According to r2SCAN with HSE06 band edges, an Au-on-La substitution (Au_La) in rhombohedral LaAlO₃ (R3̄c) (remark: a lower state may be missing) has a no-phonon line energy for electron trapping by the defect in charge state 0 of 3.57 eV, a structural relaxation energy after a defect of charge 0 captures an electron of 1.46 eV, a ⟨ħω⟩ (e⁻ capture, initial q = 0) of 59 meV, a classical electron capture barrier ΔE_b (initial charge 0) of 0.76 eV and a spectral width of the emission at T = 300 K (e⁻ capture, initial q = 0) of 0.77 eV.

According to DFT-HSE06, Au on B's site in zinc-blende BP (F-43m) has a ZPL energy for hole capture by the -1 charge state of 1.15 eV.

According to DD-RSH-CAM, Fe on Al's site in YAG (Y3Al5O12) (Ia-3d) (on the 24d site with 4 O neighbours at a mean 1.77 Å) (remark: this method missed its lab check on levels) has a ZPL energy for hole capture by the -1 charge state of 5.64 eV, a reorganization energy for hole capture by the q = -1 defect of 1.31 eV, a mean energy of the phonons coupled to hole capture by a centre of charge -1 of 79 meV, a S (Huang–Rhys, lower bound) for h⁺ capture at q = -1 of 16.6, a classical barrier for nonradiative hole capture in charge state -1 of 3.60 eV and a photoluminescence peak energy for radiative recombination of a valence-band hole with the defect in charge state -1 of 4.34 eV.

At the DFT-HSE06 level, a Ru-on-Mg substitution (Ru_Mg) in ordered Mg₀.₁₂₅Zn₀.₈₇₅Se (F4̄3m) (an ordered alloy) shows a ZPL energy for hole capture by the -1 charge state of 1.95 eV, a reorganization energy for hole capture by the q = -1 defect of 0.17 eV, a photoluminescence peak energy for radiative recombination of a valence-band hole with the defect in charge state -1 of 1.78 eV and an emission FWHM at 300 K for hole capture in charge state -1 of 0.22 eV.

At the r2SCAN+rVV10 with HSE06 band edges level, a Li-on-Al substitution (Li_Al) in ordered AlSb₀.₅As₀.₅ (P4̄m2) (an ordered alloy) shows a ZPL energy for hole capture by the -2 charge state of 0.83 eV, a reorganization energy for hole capture by the q = -2 defect of 0.20 eV and a classical barrier for nonradiative hole capture in charge state -2 of 0.51 eV.

According to DD-RSH-CAM, Ru on Zr's site in ZrSiO4 (I41/amd) has a no-phonon line energy for electron trapping by the defect in charge state 0 of 5.21 eV, a structural relaxation energy after a defect of charge 0 captures an electron of 1.57 eV, a ⟨ħω⟩ (e⁻ capture, initial q = 0) of 89 meV, a Huang–Rhys factor S (lower bound, electron capture, q = 0) of 17.6, a classical electron capture barrier ΔE_b (initial charge 0) of 2.11 eV and a luminescence band maximum for radiative capture of an electron by the defect with charge 0 of 3.64 eV.

At the DD-RSH-CAM level, a Ba-on-Mo substitution (Ba_Mo) in 2H-MoSe₂ shows a ZPL energy for hole capture by the -2 charge state of 0.90 eV, a reorganization energy for hole capture by the q = -2 defect of 0.02 eV, a photoluminescence peak energy for radiative recombination of a valence-band hole with the defect in charge state -2 of 0.87 eV and an emission FWHM at 300 K for hole capture in charge state -2 of 0.08 eV.

At the DFT-HSE06 level, Nb on Al's site in InAl7N8 (Cm) (an ordered alloy, on the 4b site with 4 N neighbours at a mean 1.90 Å) shows a ZPL energy for hole capture by the +1 charge state of 2.56 eV, a reorganization energy for hole capture by the q = +1 defect of 0.76 eV, a mean energy of the phonons coupled to hole capture by a centre of charge +1 of 87 meV, a S (Huang–Rhys, lower bound) for h⁺ capture at q = +1 of 8.8, a classical barrier for nonradiative hole capture in charge state +1 of 1.06 eV and a photoluminescence peak energy for radiative recombination of a valence-band hole with the defect in charge state +1 of 1.80 eV.

At the r2SCAN with HSE06 band edges level, interstitial Mn (Mnᵢ) in ordered Hf₀.₅Zr₀.₅O₂ (P1̄) (an ordered alloy) (remark: a lower state may be missing) shows a no-phonon line energy for electron trapping by the defect in charge state +3 of 3.16 eV, a structural relaxation energy after a defect of charge +3 captures an electron of 1.10 eV and a spectral width of the emission at T = 300 K (e⁻ capture, initial q = +3) of 0.66 eV.

According to DFT-HSE06, Cr on W's site in 2H-WSe2 (P63/mmc) (remark: this method missed its lab check on levels) has a ZPL energy for hole capture by the -1 charge state of 0.95 eV, a reorganization energy for hole capture by the q = -1 defect of 0.10 eV, a mean energy of the phonons coupled to hole capture by a centre of charge -1 of 19 meV, a S (Huang–Rhys, lower bound) for h⁺ capture at q = -1 of 5.4, a classical barrier for nonradiative hole capture in charge state -1 of 1.71 eV and a photoluminescence peak energy for radiative recombination of a valence-band hole with the defect in charge state -1 of 0.85 eV.

According to r2SCAN+rVV10 with HSE06 band edges + a polaron self-interaction correction, interstitial F (Fᵢ) in ordered Mg₀.₅Zn₀.₅Se (P4̄m2) (an ordered alloy) (remark: a lower state may be missing; a charge may not be stable) has a no-phonon line energy for electron trapping by the defect in charge state 0 of 2.16 eV, a structural relaxation energy after a defect of charge 0 captures an electron of 1.21 eV, a ⟨ħω⟩ (e⁻ capture, initial q = 0) of 19 meV, a Huang–Rhys factor S (lower bound, electron capture, q = 0) of 63.4, a classical electron capture barrier ΔE_b (initial charge 0) of 0.19 eV and a spectral width of the emission at T = 300 K (e⁻ capture, initial q = 0) of 0.60 eV.

At the r2SCAN+rVV10 with HSE06 band edges level, interstitial Ta (Taᵢ) in rhombohedral Bi₂Te₃ (remark: a lower state may be missing; a charge may not be stable; this method missed its lab check on levels) shows a no-phonon line energy for electron trapping by the defect in charge state +4 of 0.56 eV, a structural relaxation energy after a defect of charge +4 captures an electron of 0.07 eV and a spectral width of the emission at T = 300 K (e⁻ capture, initial q = +4) of 0.14 eV.